First-principles data

With TASK on r2SCAN+rVV10 geometries, we obtain for a shorted FeCAP made of (001)-oriented Pca21 Hf0.5Zr0.5O2 and Mo(110) electrodes (8 cation planes thick, ordered alloy, bcc Mo strained to fit the film, abrupt single-domain model, polarization counted from cubic fluorite, with 1/2 O added and 1/2 H added for each outermost cation at its top interface, polarized toward the top interface) (remark: not checked against measurements) an electron barrier shift ΔΦ_e at the upper interface (nonstoichiometric minus stoichiometric) of 0.03 eV.